Computed values

| formula | space group | case | method | result |
|---|---|---|---|---|
| GaAl2As3 | P3m1 | +2.4% (11-20) biaxial strain | GFN1-xTB (tight binding) | ΔE vs. the undeformed cell 9.254 meV/atom; mean in-plane stress (negative in compression) 2.683 GPa |
| cubic perovskite BaZrO3 | - | [110], [001] shear strain component = +4.5% | DFT (LDA) | ΔE vs. the undeformed cell 7.921 meV/atom; shear stress 3.934 GPa |
| chalcopyrite AgGaSe2 | - | uniaxial strain ε = +1.6% along [110] | DFT-r2SCAN | ΔE vs. the undeformed cell 1.026 meV/atom; uniaxial stress σ (positive in tension) 0.825 GPa |
| InAl3SbAs3 | P3m1 | -3% (10-10) biaxial strain | optB88-vdW | ΔE vs. the undeformed cell 18.62 meV/atom; mean in-plane stress (negative in compression) -3.832 GPa |